Within HSE06, GaAl4P3Sb2(11-20) surface (R3m) (film 8.1 angstroms in thickness) is found to have a calculated smallest direct gap of 1.821 eV.